Simulation summary

| compound | space group | functional | result |
|---|---|---|---|
| ZrNb5Ru6 | P2/m | r²SCAN | net magnetic moment μ 0.00 Bohr magnetons per atom |
| orthorhombic B$_{2}$Ir$_{2}$NpRh | Cmmm | r²SCAN | site-resolved magnetic moment (Np) 3.63 μB; site-resolved magnetic moment (Rh) 0.03 μB; site-resolved magnetic moment (Ir) -0.04 μB |
| orthorhombic As$_{2}$CaPd | Cmcm | r²SCAN | mean interband ε″ (800–2500 nm) 11 |
| triclinic C$_{18}$H$_{14}$O$_{2}$S$_{2}$ | P$\bar{1}$ | r2SCAN + SOC | valence-band spin splitting 0.00 meV; linear-in-k valence-band spin-splitting parameter 0.00 eV Å; CB spin splitting 0.00 meV; coefficient α of the linear-in-k spin splitting in the conduction band 0.00 eV Å |
| triclinic Na$_{3}$O$_{12}$Pu$_{4}$ | P$\bar{1}$ | r²SCAN | N$_{V}$ (300 K) 1.3e+20 cm^-3; energy separation to the next valence band of the same spin 0.11 eV; splitting between the highest spin-up and highest spin-down valence states 0.23 eV |
| LiIrSn4 | I4/mcm | r²SCAN | absorptive part of the interband relative permittivity at 3 eV 21; absorptive part of the interband relative permittivity at 5 eV 9.5 |
| Sm3Os2O10 | P-1 | r²SCAN | total magnetic moment μ$_{tot}$ excluding 4f electrons 0.00 μB per formula unit |
| tetragonal AlBaMg$_{2}$Pd | P4/mmm | r²SCAN | site-resolved magnetic moment (Ba) 0.18 μB; site-resolved magnetic moment (Pd) 0.10 μB |
| Y2Ni2Ge | C2/c | r²SCAN | stiffness coefficient c$_{44}$ 42.2 GPa; stiffness coefficient c$_{55}$ 46.4 GPa; stiffness coefficient c$_{66}$ 39.5 GPa; stiffness coefficient c$_{15}$ -10.1 GPa; stiffness coefficient c$_{25}$ 5.8 GPa; stiffness coefficient c$_{35}$ -12.6 GPa |
| orthorhombic S$_{5}$Tb$_{2}$Zr | Pnma | r²SCAN | number of electrons in occupied 5d states per Tb atom 1.8; number of electrons in occupied 4d states per Zr atom 2.6; number of electrons in occupied 3p states per S atom 4.7; occupied S 3p band center relative to the valence band maximum -2.55 eV |
| trigonal Eu$_{3}$MgO$_{9}$Ta$_{2}$ | P$\bar{3}$m1 | r²SCAN | site-resolved magnetic moment (Ta) 0.03 μB |
| Y6GeAs3S2 | C2/m | r²SCAN | NN Y–S separation 2.84 angstrom; NN Y–As separation 2.85 angstrom; NN Y–Ge separation 2.85 angstrom |